{"formula": "the reaction Al(CH3)2* + MoBr4* → Al(CH3)2Br* + MoBr3* on Mo(110)", "xc": "harmonic transition-state theory on optB88-vdW//rev-vdW-DF2", "remark": "the same calculation in rev-vdW-DF2 missed its lab check on barriers; only an estimate, as no saddle converged; a reactant or product has no intact minimum", "log10 of the forward rate constant in s⁻¹ (200 °C, per site at unit coverages)": 3.6, "log10 of the forward rate constant in s⁻¹ (300 °C, per site at unit coverages)": 5.1, "log10 of the forward rate constant in s⁻¹ (400 °C, per site at unit coverages)": 6.1}
{"formula": "gas-phase reaction MoI3 + SiH4 → MoHI2 + SiH3I", "xc": "transition-state theory on PBE0-D3(BJ)", "remark": "not checked against measurements; the saddle lies below the separated products; oxidative addition wasn't searched", "log10 of the rate per molecule in s⁻¹ under 100 Pa of the co-reactant (200 °C)": -0.9, "log10 of the rate per molecule in s⁻¹ under 100 Pa of the co-reactant (300 °C)": -0.2, "log10 of the rate per molecule in s⁻¹ under 100 Pa of the co-reactant (400 °C)": 0.3}
{"formula": "Si(100)-(2×1), with one OH and one H on each dimer, and every OH on the same side of the row", "case": "O atom (in C3H6O2; bonded to C, and to Si of the surface) of reacted EtCOOH (inserted into a surface Si-Si bond), coverage 0.85 per nm²", "xc": "HSE06 ΔSCF on r2SCAN+rVV10 geometries", "remark": "not checked against measurements; other products may be lower", "core-level O 1s binding-energy shift (relative to O bonded to C in gaseous EtCOOH) [eV]": -1.75}
{"formula": "cubic BN", "case": "C on the N site (C_{N})", "xc": "DD-RSH-CAM", "distance from the C atom to its nearest neighbour, B (charge +1) [Å]": 1.58, "displacement of the C atom from the lattice site (charge +1) [Å]": 0.08, "distance from the C atom to its nearest neighbour, B (charge 0) [Å]": 1.55, "displacement of the C atom from the lattice site (charge 0) [Å]": 0.07}
{"formula": "adsorbate-free W(100)", "case": "one impact of a neutral 8 eV He atom, incident along the normal, on a line that passes 1.41 Å from W at the top and 1.74 Å from W at the top, slab at 0 K, at the moment of the greatest force on the projectile", "xc": "r2SCAN meta-GGA", "remark": "not checked against measurements; one trajectory, not a mean", "potential energy (relative to the slab at rest and the projectile far away) [eV]": 6.83}
{"formula": "clean Cu(111) compared with amorphous SiO2 with an OH density of 4.1 nm⁻²", "case": "initial uptake of (cyclopentadienyl)tris(dimethylamido)hafnium after the inhibitor bis(dimethylamino)dimethylsilane (100 Pa; a full layer wherever it stays), precursor at 10 Pa", "xc": "transition-state theory on rev-vdW-DF2//r2SCAN+rVV10 (no better than guessing on published processes)", "remark": "this method missed its lab check on sticking probabilities; first steps on ideal surfaces, not a film's selectivity; one patch of a glass that a learned potential made; the slab has a lower form; this approach missed its lab check on selectivity; uptake on Cu(111) may be too high; uptake on SiO2 is rough", "log10 of the uptake rate on Cu(111) over that on SiO2 (150 °C)": 10.4, "log10 of the uptake rate on Cu(111) over that on SiO2 (250 °C)": 9.0}
{"formula": "Ga dangling bond (backed by three N) with Si in place of the Ga near the interface of Al2SiO5 on GaN(0001)", "case": "0.8 Å into the GaN from interface 1, the Ga face, (0001), of GaN against Al2SiO5", "xc": "HISS", "remark": "one site in one model; the same calculation in HSE06 missed its lab check", "transition level above valence band of GaN (+2/+1) [eV]": 2.28, "transition level above valence band of GaN (+1/0) [eV]": 3.24}
{"formula": "the gas-phase ligand exchange TiCl4 + SiH2Cl2 → TiHCl3 + SiHCl3", "xc": "CCSD(T)//ωB97X-D3(BJ)", "remark": "not checked against measurements", "reaction enthalpy at 298 K [kJ/mol]": 80.9}
{"formula": "(-111) face of β-ZrF4", "case": "reaction Zr* + F* + Sn(acac)2(g) → Zr(acac)* + SnF(acac)(g) at a top Zr atom (originally bonded to 6 F), 1.80 nm² cell", "xc": "ωB97M-V//r2SCAN+rVV10", "remark": "not checked against measurements", "reaction energy of the ligand's uptake [eV]": -0.63}
{"formula": "hafnium germanide Hf5Ge3", "sg": "P6_3/mcm, hexagonal", "case": "r2SCAN structure", "xc": "HSE06 hybrid DFT", "product ρλ of resistivity and mean free path (constant mean free path, along a) [×10⁻¹⁶ Ω m²]": 31.0, "product ρλ of resistivity and mean free path (constant mean free path, along c) [×10⁻¹⁶ Ω m²]": 16.7, "product ρλ of resistivity and mean free path (constant mean free path, from the conductivity's mean over directions) [×10⁻¹⁶ Ω m²]": 24.1}
{"formula": "NiAl", "sg": "Pm-3m", "case": "Ga migration by the vacancy mechanism, on Al's site, paired with a vacancy of Al", "xc": "PBEsol on r2SCAN geometries", "remark": "not checked against measurements; an upper bound; activation energies built on it missed their lab check", "migration barrier (in all three dimensions) [eV]": 1.99, "top of the highest hop in which the guest moves (above the lowest guest-vacancy pair) [eV]": 1.66}
{"formula": "Si2H6 adsorbed on the Si-terminated TaSi2(10-12) surface pre-covered by 6.5 I nm⁻²", "case": "1.53 nm² cell", "xc": "r2SCAN+rVV10//rev-vdW-DF2", "remark": "the search may have missed a lower arrangement of the layer; a rough estimate, and no saddle; the path's top lies elsewhere", "energy to press the molecule through the layer, relative to the gas [eV]": 1.17}
{"formula": "bare TiN(100)", "case": "reaction [C4H9O3P]H* + HfCl4 → [C4H9O3P]HfCl3* + HCl at a full inhibitor layer of butylphosphonic acid (bound by BuPO3H2 → PC4H10O3* + ½ H2; 5.6 per nm²), 1.78 nm² cell", "xc": "optB88-vdW//r2SCAN+rVV10", "remark": "not checked against measurements; from a constrained structure, not a true saddle; its electronic state is in doubt", "activation barrier (from the adsorbed state) [eV]": 5.12}
{"formula": "amorphous In-Ga-Zn oxide (In:Ga:Zn = 4:2:3)", "case": "Zn atom (bonded to 4 O; to 5 O without the defect; 3.47 Å from the defect) at an O vacancy holding two H (charge 0; as two H on metals; the missing O was bonded to 4 In; nearest metals In at 2.1 Å, In at 2.2 Å, In at 2.6 Å, In at 2.6 Å and In at 3.3 Å)", "xc": "r2SCAN meta-GGA", "remark": "not checked against measurements; a learned potential made the glass; with the core hole its sign may differ", "initial-state Zn 1s binding-energy shift (relative to its element's mean in the defect-free film) [eV]": -0.21, "initial-state Zn 1s binding-energy shift (relative to the same atom without the defect) [eV]": 0.17}
{"formula": "unsupported 6-cation-layer ZrO2 (001) slab cleaved from the monoclinic P21/c phase", "case": "2×1 cell, bare", "xc": "r2SCAN+rVV10", "remark": "not checked against measurements", "mean cation Bader charge in cation layer 1 (counted from the surface, mean of both faces) [e]": 2.59, "mean cation Bader charge in cation layer 2 (counted from the surface, mean of both faces) [e]": 2.67, "mean cation Bader charge in cation layer 3 (counted from the surface, mean of both faces) [e]": 2.67}
{"formula": "gas-phase SiH2Cl2 activation by Ru(dmbd)(CO)2 to form the oxidative addition product Ru(SiH2Cl)(dmbd)Cl(CO)2", "case": "dmbd: 2,3-dimethylbutadiene", "xc": "ωB97X-D3(BJ)", "activation entropy at 298 K and 1 bar (from separated reactants, singlet path) [J/(mol K)]": -199.7, "zero-point contribution to the activation enthalpy (from separated reactants, singlet path) [kJ/mol]": 4.7}
{"formula": "gaseous NbCl5(NH3)⁺", "case": "doublet, cation of: amminepentachloroniobium", "xc": "ωB97X-D3(BJ)", "highest Hirshfeld spin population on one Cl atom": 0.50, "Hirshfeld spin population on the ammine ligand": 0.00}
{"formula": "adsorbed N2O on Ni(111)", "xc": "r2SCAN+rVV10//rev-vdW-DF2", "remark": "the same calculation in rev-vdW-DF2 missed its lab check", "adsorption energy (negative if bound) [eV]": -0.96, "formation energy (against NH3(g), H2O(g) and H2(g)) [eV]": 3.92}
{"formula": "amorphous In-Zn-O with In:Zn = 1:1", "case": "Zn atom (bonded to 4 O; 2.90 Å from the defect) at an O vacancy (charge +2; the missing O was bonded to 3 In; nearest metals In at 1.9 Å, In at 2.1 Å, In at 2.6 Å, Zn at 2.9 Å and Zn at 3.3 Å)", "xc": "r2SCAN meta-GGA", "remark": "not checked against measurements; a learned potential made the glass; without the cell's charged background, about 0.2 eV higher per unit of positive charge; with the core hole its sign may differ", "initial-state Zn 1s binding-energy shift (relative to its element's mean in the defect-free film) [eV]": 0.25, "initial-state Zn 1s binding-energy shift (relative to the same atom without the defect) [eV]": -0.02}
{"formula": "gaseous hexane", "case": "C atom (bonded to 3 H and C; one of 2 alike), isolated molecule", "xc": "r2SCAN ΔSCF on r2SCAN+rVV10 geometries", "core-level C 1s binding energy (from the vacuum level, calibrated to one measured line) [eV]": 290.43, "core-level C 1s binding-energy shift (relative to C bonded to 4 H in gaseous CH4) [eV]": -0.41, "initial-state part of the C 1s shift (relative to C bonded to 4 H in gaseous CH4) [eV]": 0.14, "final-state (screening) part of the C 1s shift (relative to C bonded to 4 H in gaseous CH4) [eV]": -0.55}
{"formula": "layered hexagonal (held flat) AlN with B on 25% of the cation sites, with the dopants filling whole columns along c", "case": "stress-free, Al36B12N48 cell", "xc": "r2SCAN+rVV10", "effective coordination number of Al": 3.5, "mean bond length of Al [Å]": 1.865, "effective coordination number of B": 2.9, "mean bond length of B [Å]": 1.561, "effective coordination number of N": 2.8, "mean bond length of N [Å]": 1.731}
{"formula": "4H-SiC", "case": "pair made of H in an interstitial position and N on the C site (H_{i}–N_{C}), 4H polytype, charge +1, spin 1/2, on the quasi-cubic site of C, about Cs symmetry, nucleus: C with 4 Si at 1.89 to 1.90 Å and 1 H at 2.06 Å, 2.06 Å from the atom with the most spin, mean of 2 alike", "xc": "DD-PBE0 on HSE06 geometries", "remark": "this charge is never the stable one", "isotropic ¹³C hyperfine coupling a [MHz]": 23.7, "axial ¹³C hyperfine coupling b (A∥ = a + 2b) [MHz]": 6.14, "net spin on the atom (in its Voronoi cell) [electrons]": 0.057}
{"formula": "NiSi2", "sg": "Fm-3m", "case": "free-standing 0.31 nm thick (111) film, 3 atomic layers, both faces Si-terminated and cut 0.78 Å above the next Ni layer", "xc": "r2SCAN meta-GGA", "relaxed interlayer spacing (layers 1 and 2 from the top) [Å]": 0.549, "relaxed interlayer spacing (layers 2 and 3 from the top) [Å]": 0.549}
{"formula": "polar orthorhombic (Pca21) Hf0.5Zr0.5O2 with Sr on 6.25% of the cation sites and compensating vacancies on 3.12% of the O sites", "case": "stress-free, one quasi-random Hf15Zr15Sr2O62 cell", "xc": "DFT-LDA", "remark": "not checked against measurements", "mean optical permittivity": 5.20}
{"formula": "hydroxylated wurtzite ZnO(0001), with 5.6 bridging OH per nm²", "case": "N atom (in C6H18N3Zr; bonded to 2 C and Zr, and to Zn of the surface; one of 2 alike) of the adsorbed product of the step O-H* + Zr(NMe2)4 → O-Zr(NMe2)3* + HNMe2, coverage 0.92 per nm²", "xc": "r2SCAN on r2SCAN+rVV10 geometries", "remark": "the slab has an unscreened polarization field; the product may have lower forms", "Bader charge of N (ground state) [e]": -1.21, "Bader charge of N (with the core hole, counting its charge) [e]": -1.19, "adsorbate's gain of Bader electrons with the core hole (which overstates the charge transfer)": 0.24, "range of the initial-state N 1s shifts over the like atoms (highest less lowest) [eV]": 0.30}
{"formula": "unpassivated clean InAs(110) surface", "case": "reaction Zn (adatom) + In (top layer) → Zn (top layer) + In (adatom) (an adatom's exchange into the top layer), 1.57 nm² cell", "xc": "rev-vdW-DF2//r2SCAN+rVV10", "remark": "not checked against measurements", "activation barrier [eV]": 0.88, "reverse barrier [eV]": 1.23}
{"formula": "monoclinic HfO2", "case": "Mn on the Hf site (Mn_{Hf}), charge 0, spin 3/2, about C1 symmetry, nucleus: O with 1 Mn at 1.93 Å and 2 Hf at 2.14 to 2.19 Å, 1.93 Å from the atom with the most spin", "xc": "r2SCAN on HSE06 geometries", "quadrupole coupling eQVzz/h of ¹⁷O [MHz]": -5.34, "net spin on the atom (in its Voronoi cell) [electrons]": 0.014}
{"formula": "amorphous Al2O3 with 7.2 OH per nm², carrying the product of Mo(C6H6)2 → Mo(C6H6)* + C6H6", "case": "reaction Mo(C6H6)* + H2 → MoH(C6H6)* + H* (with that H on an atom that held the fragment), 1.11 nm² cell, gas at 10 Pa", "xc": "transition-state theory on HSE06-D3(BJ)//r2SCAN+rVV10", "remark": "not checked against measurements; a lower path may exist; one patch of a glass that a learned potential made; the precursor's own reaction is doubtful; the saddle may be that of another motion; the slab has a lower form; with estimated vibrations", "log10 of the rate constant of the reaction from the adsorbed state in s⁻¹ (250 °C)": -7.5}
{"formula": "bare Cu(111) slab", "case": "surface Cu atom (bonded to H and 9 Cu, and to Si of the adsorbate; 0.1 Å above the adsorbate-free surface's top heavy atom) beside the adsorbed product of the step SiH2Cl2 → SiH2Cl* + Cl*, coverage 1.14 per nm²", "xc": "r2SCAN on r2SCAN+rVV10 geometries", "remark": "the product may have lower forms", "Bader charge of Cu (ground state) [e]": 0.04, "Bader charge of Cu (with the core hole, counting its charge) [e]": 0.56}
{"formula": "the aqueous cleavage of the Ge-F bond of [GeF4-F]⁻ by water", "case": "3 further explicit waters, in pure water, associative path", "xc": "B3LYP-D4/C-PCM", "remark": "this method missed its lab check", "Gibbs energy rise at 25 °C (between the two points that set ωB97M-V's barrier) [kJ/mol]": 54.6}
{"formula": "hydroxylated (111) surface of bixbyite-type In2O3 with a bridging OH coverage of 3.4 nm⁻²", "case": "surface O atom (bonded to 2 In, and to Hf of the adsorbate; 0.3 Å below the adsorbate-free surface's top heavy atom) beside the adsorbed product of the step O-H* + HfCl4 → O-HfCl3* + HCl, coverage 0.56 per nm²", "xc": "r2SCAN on r2SCAN+rVV10 geometries", "remark": "the product may have lower forms", "Bader charge of O (ground state) [e]": -1.27, "Bader charge of O (with the core hole, counting its charge) [e]": -0.79}
{"formula": "a-InGaZnO4 (low density, 5.24 g/cc)", "case": "In atom (neighbours O at 2.10, 2.11, 2.12, 2.18 and 2.37 Å; nearest metal Zn at 3.05 Å; 5.3 Å from the defect) at an O vacancy (charge +1; the missing O was bonded to 3 In and 1 Zn; nearest metals In at 1.6 Å, In at 2.0 Å, In at 2.8 Å, Zn at 2.8 Å and Zn at 3.3 Å)", "xc": "LAK on r2SCAN geometries", "remark": "not checked against measurements; a learned potential made the glass; the isotropic part lacks core polarization; this form is never the stable one in HSE06", "isotropic ¹¹⁵In hyperfine coupling [MHz]": 43.6, "principal ¹¹⁵In hyperfine value (smallest in size) [MHz]": 39.9, "principal ¹¹⁵In hyperfine value (middle in size) [MHz]": 40.3, "principal ¹¹⁵In hyperfine value (largest in size) [MHz]": 50.5}